Simulation summary

compound & space group & system & theory & remark & result \\
\hline
AgP2VSe6 & C2 & - & r²SCAN+D3(BJ) & doubtful: the run may have ended in a false, metastable or unconverged electronic or spin state & E$_{form}$ -0.4 eV atom⁻¹ \\
As1 Ga5 Sb4(010) surface & No. 8 & 8.5 Å film & r²SCAN+rVV10 & doubtful: it includes the strain energy of another functional's geometry & surface formation energy 0.7 J m-2 \\
Bi1 Sb3 Se4 Te2 & - & neutral Sb-site vacancy (VSb) (site 1 of 3) in a sheet, 20-atom cell, from the pure elements & MACE-MPA-0 (machine-learned potential) & - & formation energy E$_f$ 1.3 eV \\
rubidium tin fluoride (Rb$_2$SnF$_6$) & No. 147 & neutral Rb-site vacancy (VRb), 27-atom cell & DFT (PBE) & - & total spin moment per cell 1 μ_B; largest atomic spin magnetic moment 0.055 μ_B \\
zirconium titanium silicide (ZrTiSi$_4$) & No. 38 & neutral Si-site vacancy (VSi) (site 3 of 4), 30-atom cell & DFT (PBEsol) & - & D(E) averaged from about 0.4 eV below to about 0.4 eV above E$_F$ 0.302 states/eV per atom \\
zirconium titanium nitride (ZrTiN$_2$) & No. 166 & neutral Zr-on-Ti antisite (ZrTi), 28-atom cell, from the pure elements & RPBE & doubtful: it includes the strain energy of another functional's geometry & formation energy E$_f$ 0.2 eV \\
monoclinic PdTiMoS6 & Cm, #8 & - & PBE+D3(BJ) & - & E$_{form}$ -0.8 eV atom⁻¹ \\
S3 Se1 W2 & No. 6 & - & vdW-DF-C09 & - & theoretical direct gap E$_g$,dir 1.604 eV \\
C1 Hf2 N4 Ti3 & No. 166 & neutral Ti-site vacancy (VTi) (site 2 of 2), 40-atom cell & r2SCAN meta-GGA & - & average outward displacement of the defect's nearest neighbors 0.093 angstrom; max. displacement of host atoms 0.093 angstrom \\
Al2 As1 O8 P1 & No. 82 & neutral O interstitial (O$_{\mathrm{i}}$), 24-atom cell & RPBE & - & theoretical max. energy gap near E$_F$ 3.489 eV; theoretical E$_{gap}$ (HOMO-LUMO) 3.489 eV \\
zirconium titanium nitride (Zr$_3$TiN$_4$) & No. 47 & neutral Ti-site vacancy (VTi), 32-atom cell, from the pure elements & DFT-LDA & doubtful: it includes the strain energy of another functional's geometry & formation energy E$_f$ 3.7 eV \\
C1b AuMnSn & - & neutral Au-site vacancy (VAu), 24-atom cell & rev-vdW-DF2 & doubtful & total spin moment per cell 31.96 μ_B \\